First-principles data

| compound | space group | case | functional | remark | result |
|---|---|---|---|---|---|
| NbWMo2B4 | Amm2 | - | r2SCAN meta-GGA | metallic, and in good metals electrons carry most of the heat | ratio of bulk to shear moduli (K/G) 1.55; longitudinal elastic wave velocity (vl) 7.68 km s⁻¹; vt 4.53 km s⁻¹; average sound speed v_avg 5.02 km s⁻¹; θD 681 K; theoretical minimum κL 1.9 W/m-K |
| NbFr₂SCl₅ | I4mm, #107 | - | r²SCAN+rVV10 | - | atomic volume 31.0 A^3/atom |
| In₃MgNa₃Cl₈ | R3̄m, #166 | - | r²SCAN+rVV10 | - | in-plane electron effective mass m*ab 0.58 m0; electron mass parallel to the c-axis 0.79 m0 |
| Ni₂La₂Ge | Immm, #71 | - | r2SCAN meta-GGA | - | E_f -0.54 eV per atom |
| Zn₅Au₄Ir | P4/mmm, #123 | - | r2SCAN meta-GGA | - | interband imaginary permittivity ε″ at 0.5 eV 81; interband imaginary permittivity ε″ at 0.75 eV 52; interband imaginary permittivity ε″ at 1 eV 43; interband imaginary permittivity ε″ at 1.25 eV 26; interband imaginary permittivity ε″ at 1.5 eV 19; interband imaginary permittivity ε″ at 2 eV 10 |
| GaCuHf | P6₃mc, #186 | - | r2SCAN meta-GGA | - | shear modulus 89.6 GPa; Young's modulus E 221 GPa; transverse contraction ratio 0.23; crystal density 10.7 g/cc; bulk modulus of elasticity 136 GPa; universal anisotropic index 0.08 |
| PuNp₂K₂Se₆ | C2/m, #12 | Mössbauer hyperfine parameters of 237Np | r²SCAN+rVV10 | - | Np isomer shift δ (vs. NpAl₂) 15 mm/s |
| RuMg₂RaH₈ | P4₂/mmc, #131 | - | r²SCAN shifted to the HSE06 gap | - | direct optical absorption onset E_onset at 1 μm⁻¹ 4.08 eV; calculated offset of the absorption onset above the band gap 0.83 eV; direct optical absorption onset E_onset at 10 μm⁻¹ 5.20 eV; direct absorption coefficient at 589 nm 0.00 per μm; limiting efficiency of a 0.5-micrometre-thick solar cell based on the direct absorption spectrum 0.4 % |
| Sn₆V₆Ho | P6/mmm, #191 | - | r2SCAN meta-GGA | - | partial DOS of Ho 5d states at EF per eV and Ho atom 0.14; partial DOS of V 3d states at EF per eV and V atom 0.51; partial DOS of Sn 5s states at EF per eV and Sn atom 0.010; partial DOS of Sn 5p states at EF per eV and Sn atom 0.088 |
| CoNa₆F₈ | Fm3̄m, #225 | - | r²SCAN+U | - | energy above hull (E_hull) 5 meV/atom; crystal density 3.01 g/cc |
| PbN2I2 | C2/m | - | r²SCAN+rVV10 | - | calculated minimum direct energy gap 3.22 eV; calculated Eg^SOC 2.10 eV |
| C₉H₁₁CdCl₂NO₆ | P1̄, #2 | - | r²SCAN+rVV10 | - | energy above hull (E_hull) 185 meV/atom; E_coh 4.63 eV per atom; crystal density 2.15 g/cc |